First-principles data

clean (100)-oriented MgO surface, surface Mg atom (bonded to 5 O, and to N of the adsorbate; 0.2 Å above the adsorbate-free surface's top heavy atom; one of 3 alike) beside intact adsorbed ZrCp(NMe2)3, coverage 0.71 per nm² by PBEsol ΔSCF on r²SCAN+rVV10 geometries (remark: its lab check passed, but had no case like this; its calibration, in a metal, may not carry over; a bond of the surface opens) => core-level Mg 2p3/2 binding energy (from the vacuum level of the adsorbate-free surface, calibrated to one measured line) 53.45 eV